- CsCl-type HfCo, (110) face: DFT (r2SCAN) E<sub>vac</sub> − E<sub>F</sub> 4.13 eV
- Fe5Ni7 [C2/m], (31-2) surface: DFT (r2SCAN) E<sub>vac</sub> − E<sub>F</sub> 4.90 eV
- AuBe [P213], (201) surface: DFT (r2SCAN) E<sub>vac</sub> − E<sub>F</sub> 5.05 eV
- Nb<sub>4</sub>CoSi [P4/mcc], (221) face, no spin: DFT (PBEsol) E<sub>vac</sub> − E<sub>F</sub> 4.19 eV